Computed values

## polar orthorhombic HfO$_{2}$ (space group Pca2$_{1}$, orthorhombic), nitrogen–silicon defect pair (N$_\text{O}$–Si$_\text{Hf}$), charge 0, spin 1/2, on the O site with 3 Hf at a mean 2.10 Å, about C1 symmetry, nucleus: O with 1 Si at 1.97 Å and 3 Hf at 2.14 to 2.30 Å, 2.64 Å from the atom with the most spin
HSE06 results
remark: this charge is never the stable one; the electron may be partly the host's own
smallest-magnitude principal value of the ¹⁷O hyperfine tensor: -4.33 MHz
intermediate-magnitude principal value of the ¹⁷O hyperfine tensor: -4.60 MHz
principal component of A(¹⁷O) with the largest absolute value: -16.9 MHz
core-polarisation term of the isotropic ¹⁷O HFCC: 2.99 MHz

## β-Ga2O3 (space group C2/m), Al on Ga's site next to Fe on Ga's site, charge 0, spin 5/2, on the Ga site with 6 O at a mean 2.00 Å and the Ga site with 6 O at a mean 2.00 Å, about C1 symmetry, nucleus: O with 2 Ga at 1.83 to 1.95 Å and 1 Fe at 1.96 Å, 1.96 Å from the atom with the most spin
HSE06 results
smallest-magnitude principal value of the ¹⁷O hyperfine tensor: -9.42 MHz
intermediate-magnitude principal value of the ¹⁷O hyperfine tensor: -12.0 MHz
principal component of A(¹⁷O) with the largest absolute value: -18.3 MHz
core-polarisation term of the isotropic ¹⁷O HFCC: 3.54 MHz